DFT results

When the gas-phase reaction between BBr₃ and SiHCl yielding the insertion product BBr₂SiHBrCl is calculated with r²SCAN-D4//ωB97X-D3(BJ), the enthalpy of reaction at 298 K is -221.2 kJ mol⁻¹. We ran PBE0-D3(BJ)//ωB97X-D3(BJ) on the vapor-phase reaction of the amidinate Rh(Me-amd)(CO)₂ with H₂S yielding RhH(Me-amd)(SH)(CO)₂ (Me-amd: N,N'-dimethylacetamidinate) (remark: the same calculation in ωB97M-V missed its lab check on transition metals' reaction enthalpies; a species has a lower, rearranged form) and found that its enthalpy of reaction at 298 K is 9.4 kJ mol⁻¹.